First-principles data

amorphous In-Ga-Zn oxide (In:Ga:Zn = 2:1:3), O atom (neighbours Zn at 1.91 Å (which has 4 O), In at 2.06 Å (5 O), In at 2.14 Å (4 O); 3.15 Å from the defect) at an O vacancy (charge 0; the missing O was bonded to 1 In and 3 Zn; nearest metals In at 1.4 Å, Zn at 1.9 Å, Zn at 2.0 Å, Zn at 2.2 Å and Zn at 3.2 Å), 1 eV broadening, energy scale calibrated to ZnO's measured peak | r²SCAN with a full core hole (remark: not checked against measurements; a learned potential made the glass) | O K-edge XAS peak cross-section (1st of 4 peaks): 0.90 Mb | O K-edge XAS peak cross-section (peak 2 of 4): 0.76 Mb | O K-edge NEXAFS cross section at the 3rd of 4 maxima: 0.48 Mb | photoabsorption cross-section σ at O K-edge peak 4 of 4: 0.46 Mb